Simulation summary

r2SCAN meta-GGA gives Mg₆S₅Te in Cm, monoclinic a maximum zone-centre phonon frequency ω_max of the modelled cell of 352.8 cm⁻¹ and a MgTe–MgS mixing energy (F4̄3m endmembers as reference) of 25.35 meV/atom.
GGA-PBEsol predicts that CrV₃ in Immm, orthorhombic (remark: doubtful: two programs disagree under PBEsol) has a Hill-averaged shear modulus GH of 36.95 GPa, an E_Hill of 104.8 GPa, a Voigt-Reuss-Hill Poisson ratio ν_VRH of 0.419, a longitudinal sound velocity vl (polycrystalline) of 6.224 km/s, a vt (polycrystal) of 2.324 km/s and a Debye temperature ΘD from the average sound velocity of 339.0 K.
r²SCAN+D3(BJ) predicts that Nb3SeO8 in C2/m has a density of states N(E) averaged over approximately EF ± 0.4 eV of 0.568 states/eV per atom.
r2SCAN meta-GGA gives GeSi₄Sn in P3m1, trigonal (pressure: 2 GPa) a cell volume per atom of 22 A^3/atom.
SevenNet-l3i5+D3(BJ) (machine-learned potential) gives Cl₅Cs₄Tl in I4, tetragonal a formation energy from the elements of -1.9 eV atom⁻¹.
r²SCAN+SOC predicts that VNb3C2N2 in P4/mmm has a formation energy from the elements of -0.9 eV atom⁻¹.
r2SCAN meta-GGA gives ClFO₆S₂Sc₂ in Pm, monoclinic a relative permittivity εr (electronic contribution, averaged over directions) of 3.027 and a zero-frequency electronic refractive index (directional average) of 1.740.
DD-r²SCANH gives Sr4Se2BrCl3 in Cm a computed E_gap of 5.7 eV.